Calculated properties

We ran harmonic transition-state theory on RPBE//rev-vdW-DF2 on the reaction step from Al(CH<sub>3</sub>)<sub>3</sub>* and RhF<sub>6</sub>* to Al(CH<sub>3</sub>)<sub>3</sub>F* and RhF<sub>5</sub>* on the Rh(111) facet (remark: a lower minimum lies just before the saddle; only an estimate, as no saddle converged; further bonds break past the saddle) and found that its 200 °C forward rate constant per site at unit coverages, log10(k/s⁻¹) is 10.3, its 300 °C forward rate constant per site at unit coverages, log10(k/s⁻¹) is 10.8 and its 400 °C forward rate constant per site at unit coverages, log10(k/s⁻¹) is 11.1.
When gaseous RhCl(NH2) (name: amidochlororhodium) is calculated with PBE0-D3(BJ)//ωB97X-D3(BJ) (remark: not checked against measurements), the vertical detachment energy of the anion is 2.32 eV.
When the transition state of the gas-phase abstraction Al(CH3)2Cl + H → Al(CH2)(CH3)Cl + H2 (doublet path) is calculated with ωB97X-D3(BJ), the r_C–H (breaking bond) is 1.34 Å, the breaking-bond C-H MBO is 0.48, the length of the forming H–H bond is 0.96 Å and the forming-bond H-H bond order (Mayer) is 0.47.
When the reaction Ru(EtCp)2 → C14H17Ru* + H* (by C-H scission; Ru(EtCp)2 = bis(ethylcyclopentadienyl)ruthenium) at a full inhibitor layer of butanal (bound by butanal → C4H7O* + ½ H2; 6.1 per nm²) on bare Co(0001) (1.47 nm² cell, gas at 10 Pa) is calculated with transition-state theory on optB88-vdW//r²SCAN+rVV10 (remark: not checked against measurements; a structure isn't fully relaxed; from a constrained structure, not a true saddle; the inhibitors move aside, over an unknown barrier; with estimated vibrations), the Arrhenius parameter E<sub>a</sub> for the rate constant from the adsorbed state at 250 °C is 4.16 eV, the log10(k/s⁻¹) from the adsorbed state at 250 °C is -27.0 and the log10 of the fraction of impinging molecules that react at 250 °C is -39.8.
When Al on Ti's site paired with one Ti vacancy in Al<sub>2</sub>Ti in Cmmm (a < b setting) is calculated with RPBE + transition-state theory with r²SCAN vibrations (remark: the same calculation in r2SCAN missed its lab check on diffusion in compounds; uses lower magnetic states in which it wasn't relaxed), the log10 of the defect diffusion coefficient along the c axis in cm²/s at 300 °C is -25.3.
When an isolated pair of neutral Co and Ta atoms (lowest electronic state found, relative to the separate atoms) is calculated with scalar-relativistic r²SCAN (remark: not checked against measurements), the interaction energy ΔE<sub>int</sub> at 0.7 Å is 687.6 eV, the interaction energy ΔE<sub>int</sub> at 0.8 Å is 378.3 eV and the interaction energy ΔE<sub>int</sub> at 0.9 Å is 214.5 eV.
When a (Ga2Al)≡N• dangling bond near the SiO<sub>2</sub>/polar Al<sub>0.25</sub>Ga<sub>0.75</sub>N interfaces (0.8 Å into the Al0.25Ga0.75N from interface 2, the N face, (000-1), of Al0.25Ga0.75N against SiO2, total charge 0, reaction: N• + H2 → N-H + H) is calculated with HSE06 (remark: one path at one site in one model; not checked against measurements), the ΔE<sub>TS</sub> vs. DB⁰ + H<sub>2</sub>(g) is 0.64 eV, the ΔE<sub>FS</sub> vs. DB⁰ + H<sub>2</sub>(g) is -0.12 eV and the reaction energy referenced to isolated reactants, with the products fully separated is -0.43 eV.
When a pair of neutral Ar and In atoms in vacuum (classical trajectories on the repulsive branch of the lowest potential curve found, In impinging on stationary Ar, laboratory impact energy) is calculated with scalar-relativistic r²SCAN (remark: not checked against measurements), the nuclear stopping cross section at 387 eV is 657 eV Å², the nuclear stopping cross section at 1162 eV is 1150 eV Å², the nuclear stopping cross section at 3874 eV is 2020 eV Å² and the nuclear stopping cross section at 11623 eV is 2960 eV Å².
We ran harmonic transition-state theory on optB88-vdW//rev-vdW-DF2 on the reaction SiBr2I* → SiBr2* + I* on Si-terminated Mo3Si(110) (remark: the same calculation in rev-vdW-DF2 missed its lab check on barriers) and found that its log10(k<sub>f</sub>/s⁻¹) at 200 °C is 11.2, its log10(k<sub>f</sub>/s⁻¹) at 300 °C is 11.4, its log10(k<sub>f</sub>/s⁻¹) at 400 °C is 11.6 and its base-10 logarithm of the per-site reverse rate constant in s⁻¹ at 300 °C and unit coverages is 11.7.
We ran ωB97M-V without VV10//ωB97X-D3(BJ) on gaseous BClBr (name: bromochloroboron) and found that its dipole moment is 0.33 D.
When the gas-phase reaction Rh(Me-amd)(CO)2 + H2 → RhH(CO)2 + HMe-amd (Me-amd: N,N'-dimethylacetamidinato) is calculated with ωB97M(2)//PBE0-D3(BJ) (remark: not checked against measurements), the enthalpy change of the reaction at 298 K is 143.4 kJ mol⁻¹.
We ran optB88-vdW//rev-vdW-DF2 on Cu–O bond scission in CuO(Me-amd)* to form Cu(Me-amd)* and O* on Cu(111) (Me-amd: N,N'-dimethylacetamidinate) (remark: this method puts whole depositions too far uphill) and found that its surface reaction energy ΔE, each adsorbate in its own cell is 0.57 eV.
We ran HSE06 on r²SCAN geometries on an O atom (bonded to 2 In and 1 Ga; 3.43 Å from the defect) at an O vacancy holding two H (charge +2; as one H on metal and a hydroxyl; the missing O was bonded to 2 Ga and 1 Zn; nearest metals Ga at 1.7 Å, Zn at 1.9 Å, Ga at 2.5 Å, Ga at 3.1 Å and In at 3.5 Å) in a-InGaZnO (In:Ga:Zn = 1:3:2) (remark: such values missed their lab check; a learned potential made the glass) and found that its oxygen-17 quadrupolar coupling C_Q is 5.69 MHz.
When gaseous GaCpMe (name: (cyclopentadienyl)(methyl)gallium) is calculated with ωB97M-V//ωB97X-D3(BJ), the energy change of the cation on relaxation from the neutral geometry is -1.62 eV and the ΔE for anion relaxation from the neutral geometry to a rearranged structure is -0.80 eV.
We ran HSE06 on Mo in an interstitial position (Mo<sub>i</sub>) in zeta-niobium pentoxide (chemical potentials referenced to the elemental phases) (remark: a lower state may be missing; an unsure finite-size correction; a hybrid suits this metal reservoir poorly; not checked against measurements) and found that its formation energy E<sub>f</sub> of the defect with charge +6 for a Fermi level at the top of the valence band is -16.20 eV.
When an ordered monolayer of the alcohol C8H18O (R-OH → RO* + H*, R = octyl, H* on a surface anion) on bare m-HfO<sub>2</sub>(-111) surface (4.58 molecules per square nanometre, with 2 in the computational cell) is calculated with rev-vdW-DF2 (remark: this kind of calculation missed its lab check; such changes were mostly too negative; protons moved, so the layer isn't quite the equation's product), the WF shift vs. uncoated substrate (flat-band vacuum-level step) is -1.50 eV.
When gaseous Bi(SH)3 (name: tris(sulfanyl)bismuth) is calculated with ωB97X-D3(BJ), the E<sub>ZPE</sub> is 0.757 eV, the smallest harmonic wavenumber is 73 cm⁻¹ and the maximum harmonic vibrational wavenumber is 2758 cm⁻¹.
When the reaction H* + H* → H2(g) (recombinative desorption) at the two atoms of one dimer (Ge-H and Ge-H) on H-covered Si(001)-2×1, with its top three layers of Ge (2.36 nm² cell) is calculated with HSE06-D3(BJ)//r²SCAN+rVV10 (remark: not checked against measurements; other bonds change too; the surface rearranged as it relaxed), the reaction energy including product desorption is 1.41 eV, the reaction energy to the adsorbed products, before desorption is 1.31 eV and the energy needed to release the adsorbed product into the gas phase is 0.10 eV.
When the gas-phase reaction ScEtCl2 → ScCl2 + Et is calculated with r²SCAN-D4//PBE0-D3(BJ) (remark: not checked against measurements), the bond dissociation enthalpy, ΔH_298 is 264.9 kJ mol⁻¹.
When the aqueous-phase peracetic acid oxidation of the Si-Ge bond in a SiF<sub>3</sub>-GeH<sub>3</sub> cluster representing SiGe (3 extra explicit H2O, [etchant] = 1 M, multistep oxidation pathway) is calculated with ωB97M-V/SMD//B3LYP-D4 (remark: this method missed its lab check), the complexation free energy at 25 °C (reactant complex minus separated reactants) is 27.0 kJ mol⁻¹, the relative Gibbs energy of TS1 (Si-O bond forming and H transfer, 25 °C, separated reactants taken as zero) is 35.5 kJ mol⁻¹, the Gibbs free energy of the intermediate (adduct) relative to the separated reactants at 25 °C is 27.6 kJ mol⁻¹, the ΔG(TS2) vs. separated reactants (Ge–O forming, Si–Ge and O–O breaking, H transfer, 25 °C) is 49.5 kJ mol⁻¹ and the free energy of the product complex with respect to the isolated reactants at 25 °C is -454.5 kJ mol⁻¹.
We ran rev-vdW-DF2//r²SCAN+rVV10 on the reaction Si2H6(g) → SiH3* + SiH3* (dissociative adsorption) at the two atoms of one dimer (bare Si and bare Si) on H-precovered Si(001)-(2×1), reaction site excepted, with one Sn atom in the subsurface directly under the site (A = 2.36 nm² per surface cell) (remark: not checked against measurements) and found that its adsorption energy prior to reaction, negative for binding is -0.45 eV and its reaction energy relative to the separated reactants is -2.41 eV.
When Ga incorporated on the Al sublattice (Ga<sub>Al</sub>) in copper dialuminide in I4/mcm is calculated with PBEsol + defect scattering theory (remark: not checked against measurements), the Tr(Δρ<sub>0</sub>)/(3c) (c → 0) is 0.343 μΩ cm per at.%.
When F in an interstitial position (F<sub>i</sub>) in iridium in Fm-3m (ground-state site, F–Ir coordination number 4, fluorine uptake from HF with H<sub>2</sub> evolution) is calculated with RPBE on rescaled r²SCAN geometries (remark: not checked against measurements), the solution energy E<sub>sol</sub> excluding zero-point energy is 7.20 eV and the solution energy including r2SCAN zero-point energy is 7.18 eV.
We ran r²SCAN+rVV10 on Pd_5 cluster on the clean W-terminated WC(0001) surface (minimum-energy piled-up or vertical arrangement) and found that its r<sub>min</sub>(Pd-Pd) within the cluster is 2.58 Å, its distance to the nearest surface W atom is 2.58 Å, its total Bader charge of the cluster is -2.05 e, its Hirshfeld-partitioned net spin moment on the supported cluster is 0.0 μ_B and its adhesion energy of the cluster to the support, without cluster relaxation energy (positive = attractive) is 14.17 eV.
When substitutional tungsten at the Hf site in the 180° polarization domain wall lying on (010) in Pca2_1 HfO<sub>2</sub> (defect of charge +2 at (0, 0, 0) in paraelectric parent coordinates, one per 53 Å² of Pbca-like wall, tetragonal pattern inverted, polar layers unshifted) is calculated with r²SCAN+rVV10, the distance from W to its nearest bonded neighbour at the lowest-energy domain-wall site is 1.83 Å, the Bader charge on W at the lowest-energy domain-wall site is 3.16 e, the shortest W bond length in the preferred domain is 1.83 Å and the Bader charge of W in its preferred domain is 3.16 e.
When the loss of one O atom from adsorbed CCO to the Ru(10-11) surface, leaving C2* and O* is calculated with RPBE//rev-vdW-DF2, the E<sub>a</sub> from the adsorbed reactant is 1.85 eV.
We ran transition-state theory on HSE06-D3(BJ)//r²SCAN+rVV10 on tetrakis(dimethylamido)hafnium adsorbed on a full inhibitor layer of (dimethylamino)trimethylsilane (bound by SiMe3(NMe2) + H* → SiC3H9* + C2H7N; 2.7 per nm²), less one molecule per cell, on native oxide of molybdenum, modeled as amorphous MoO<sub>3</sub> with 4.1 OH per nm² (1.46 nm² surface unit cell, gas-phase pressure of 10 Pa) (remark: not checked against measurements; one patch of a glass that a learned potential made; with estimated vibrations) and found that its log10 of the equilibrium site occupancy (fraction of sites) by the intact molecule at 250 °C, neglecting reactions is -5.1.
We ran PBE0-D3(BJ)//ωB97X-D3(BJ) on the gas-phase dissociative ionization e⁻ + WCl5(OEt) → WCl5 + OEt⁺ (rearranged) + 2 e⁻ (remark: not checked against measurements) and found that its E<sub>th</sub> (thermochemical, 0 K) is 9.12 eV.
When HCl adsorbed on GaAs(100)-(2×2), ending in As-S pairs (0.78 intact molecules per nm²) is calculated with r²SCAN+rVV10, the Cl-H(ads)···S hydrogen bond length (shortest, H···S) is 2.20 Å and the maximum change in Cl–H bond length upon adsorption is 0.035 Å.
We ran ωB97X-D3(BJ) on the abstraction reaction BBr<sub>3</sub> + SiH<sub>3</sub> → BBr<sub>2</sub> + SiH<sub>3</sub>Br in the gas phase and found that its d(Si–Br) of the new bond in the second product is 2.21 Å, its Mayer's bond order for the new silicon-bromine bond in the second-listed product is 1.13 and its charge on the silicon centre in the second product by Hirshfeld partitioning is 0.31 e.
We ran B2GP-PLYP-D3(BJ)//ωB97X-D3(BJ) on the gas-phase ion-pair formation e⁻ + Y(vinyl)Cl2 → YCl2⁺ + C2H3⁻ + e⁻ (remark: not checked against measurements) and found that its E<sub>th</sub> (thermochemical, 0 K) is 9.49 eV.
We ran r²SCAN+rVV10 on originally bare AlN(10-10) in which 1.1 N per nm² were replaced by 3 F apiece (surface area of 0.93 nm² per cell) and found that its back-bond scission count per cell is 0.0.